thermal ALD of Ir on Ir(111) from Ir(hfac)(CO)2, then AlH3(N(CH3)3) (doses: 10 Pa for 2 s then 100 Pa for 10 s, with 5 s purges, hfac: hexafluoroacetylacetonate) was studied in a mean-field microkinetic model on rev-vdW-DF2 (worse than guessing on published processes) (remark: this model missed its lab check; the model has no sink for the precursor's carbon, so any that stays limits growth; the cycles deposit an excess of the co-reactant's metal, with solid IrAl favoured; the co-reactant alone keeps depositing its own metal), where its net growth per cycle (GPC) of Ir at 200 °C equals 0.0095 atoms/nm².